Computed values

r²SCAN gives the Cu(Mg) defect in AgAlMg₂S₄ (space group I4̄2m) (1 of 10 replaced) a lattice constant a of 5.713 Å, a lattice constant c of 10.64 Å, a mean distance from the doped site to its 4 nearest neighbours of 2.321 Å and a change in volume per atom of -1.228 %.
GGA-PBEsol gives Ba₂CuO₆U (space group I4/m) a lattice constant a of 5.697 Å and a lattice constant c of 8.963 Å.